DFT results

HLE16 predicts that Sr4SnSi2GeO12 (space group P1, #1) has an effective mass of electrons of 1.14 m_0.

M06-SX predicts that B2AlInPAs3 (space group Cm, #8) has an effective mass of electrons of 0.24 m_0.